crystal; case; functional; remark; enthalpy relative to the separated reactants at 298 K [kJ/mol]
reactant-side complex (gas-phase ligand exchange, RhCl3 + Al(C2H5)3 → Rh(C2H5)Cl2 + Al(C2H5)2Cl); singlet state; r2SCAN-D4//ωB97X-D3(BJ); "not checked against measurements; a ground state's spin is unsure"; -145.0
the product complex of the gas-phase protolysis Rh(acac)(cod) + HCl → Rh(cod)Cl + Hacac; "singlet; Hacac: acetylacetone (enol), acac: acetylacetonate, cod: 1,5-cyclooctadiene"; PBE0-D3(BJ)//ωB97X-D3(BJ); not checked against measurements; -50.2
reactant complex of the gas-phase ligand exchange Ir(EtCp)(chd) + Al(CH3)3 → Ir(CH3)(chd) + Al(EtCp)(CH3)2; "singlet; chd: 1,3-cyclohexadiene"; ωB97M-V//ωB97X-D3(BJ); not checked against measurements; -29.7
reactant complex of the gas-phase reaction Si(CH3)3(NHSi(CH3)3) + Si(OH)(CH3)(OSiH3)2 → Si(CH3)(OSiH3)2(OSi(CH3)3) + Si(CH3)3(NH2); "singlet; second reactant: a molecular model of a silanol beside a methyl; surface modeled: a low-k organosilicate"; PW6B95-D3(BJ)//ωB97X-D3(BJ); not checked against measurements; -41.2
reactant complex of the gas-phase reaction HfCpCl3 + Si(NH2)4 → Hf(NH2)CpCl2 + SiCl(NH2)3; "singlet; second reactant: a molecular model of an amino group; surface modeled: silicon nitride"; ωB97M-V//ωB97X-D3(BJ); not checked against measurements; -130.7
encounter complex of HfCl4 and SiH3OSiOSiH3 on the gas-phase pathway to Hf(SiCl(OSiH3)2)Cl3; "singlet; second reactant: a molecular model of a twofold Si, which is a silylene; surface modeled: silica"; PBE0-D3(BJ)//ωB97X-D3(BJ); not checked against measurements; -69.9
an intermediate of the gas-phase reaction Ru(cyclo[CHCHCHCHN])(EtCp) + Si(NH2)4 → Ru(EtCp)(NH2) + Si(NH2)3(cyclo[NCHCHCHCH]); "singlet, whose only reacting bonds are the old Si-N and the new Ru-N; second reactant: a molecular model of an amino group; surface modeled: silicon nitride"; r2SCAN-D4//ωB97X-D3(BJ); not checked against measurements; 65.3
pre-reaction adduct for gas-phase formation of Hf(OSiH2OSiH2OH)Cl3 and HCl from HfCl4 and HOSiH2OSiH2OH; "singlet; path: direct proton transfer from the second OH; second reactant: a molecular model of a pair of neighbouring silanols; surface modeled: silica"; PW6B95-D3(BJ)//ωB97X-D3(BJ); not checked against measurements; -123.7
the product complex of the gas-phase reaction Ti(N(CH3)2)4 + Si(NH2)4 → Ti(NHSi(NH2)3)(N(CH3)2)3 + HN(CH3)2; "singlet; second reactant: a molecular model of an amino group; surface modeled: silicon nitride"; ωB97M-V//ωB97X-D3(BJ); not checked against measurements; -46.7
intermediate in the gas-phase ligand-exchange reaction MoBr4 + BH3 → MoHBr3 + BH2Br; 2S + 1 = 3, old and new bonds coexisting; PW6B95-D3(BJ)//ωB97X-D3(BJ) (ωB97X-V for some structures); not checked against measurements; -80.0
pre-reaction complex of the gas-phase oxidative addition Mo(CO)5 + HI → MoHI(CO)5; singlet state; r2SCAN-D4//ωB97X-D3(BJ); not checked against measurements; -66.9
reactant complex (RC) for the abstraction ScCl3(g) + H(g) → ScCl2(g) + HCl(g); spin doublet; PBE0-D3(BJ)//ωB97X-D3(BJ); not checked against measurements; -21.1
the reactant complex of the gas-phase ligand exchange GaF3 + Si2H6 → GaHF2 + SiH3SiH2F; singlet; PBE0-D3(BJ)//ωB97X-D3(BJ); not checked against measurements; -38.8
the product complex of the gas-phase reaction Al(CH3CH(CH3)O)(CH3)2 + Si(OCH3)(OSiH3)3 → Al(CH3O)(CH3)2 + Si(OSiH3)3(OCH(CH3)2); "singlet; second reactant: a molecular model of a methoxy group; surface modeled: silica"; PW6B95-D3(BJ)//ωB97X-D3(BJ); not checked against measurements; -113.1
intermediate in the gas-phase ligand-exchange reaction RhCl(CO)2 + BH3 → RhH(CO)2 + BH2Cl; singlet spin state, old bonds retained alongside the new; PBE0-D3(BJ)//ωB97X-D3(BJ); not checked against measurements; -185.1
gas-phase complex formed between WF6 and Si(NH2)4 before they react to yield W(NHSi(NH2)3)F5 and HF; "singlet; second reactant: a molecular model of an amino group; surface modeled: silicon nitride"; PW6B95-D3(BJ)//ωB97X-D3(BJ); not checked against measurements; -54.5
reactant complex of the gas-phase reaction Al(CH3CH(CH3)O)(CH3)2 + Si(OH)2(OSiH3)2 → Al(OSi(OH)(OSiH3)2)(CH3CH(CH3)O)(CH3) + CH4; "singlet; second reactant: a molecular model of a geminal silanol; surface modeled: silica"; PW6B95-D3(BJ)//ωB97X-D3(BJ); not checked against measurements; -107.2
reactant complex of the gas-phase oxidative addition Mo(CH2CHCH2)Cp(CO) + Si2H6 → Mo(CH2CHCH2)(SiH3)2Cp(CO); singlet state; r2SCAN-D4//ωB97X-D3(BJ); not checked against measurements; -129.6
reactant complex of the gas-phase oxidative addition Ru(CH3)Cp(CO) + Si2H6 → Ru(SiH3)2(CH3)Cp(CO); singlet state; ωB97M-V//ωB97X-D3(BJ); not checked against measurements; -155.3
the reactant complex of the gas-phase protolysis MoO2I2 + CH3OH → MoO2(CH3O)I + HI; singlet; PW6B95-D3(BJ)//ωB97X-D3(BJ); not checked against measurements; -38.5
reactant complex of the gas-phase reaction HfCpCl3 + Si(OSiH3)3 → HfCpCl2 + SiCl(OSiH3)3; "doublet; second reactant: a molecular model of an E′ centre, which is a threefold Si with an unpaired electron; surface modeled: silica"; r2SCAN-D4//ωB97X-D3(BJ); "not checked against measurements; strong spin-orbit coupling is left out"; -52.0
reactant complex (RC) for the abstraction RuF5(g) + H(g) → RuF4(g) + HF(g); quintet; PBE0-D3(BJ)//ωB97X-D3(BJ) (ωB97X-V for some structures); not checked against measurements; -35.9
post-reactive complex for SiH2I2 + AlH3 → SiH3I + AlH2I (ligand exchange, gas phase); singlet state; ωB97M-V//ωB97X-D3(BJ); not checked against measurements; -111.5
the reactant complex of the gas-phase reaction Mo(MeCp)(CO)(NO) + B(OH)(OSiH3)2 → MoH(OB(OSiH3)2)(MeCp)(CO)(NO); "singlet; second reactant: a molecular model of boron's hydroxyl; surface modeled: silica"; PBE0-D3(BJ)//ωB97X-D3(BJ); not checked against measurements; -162.6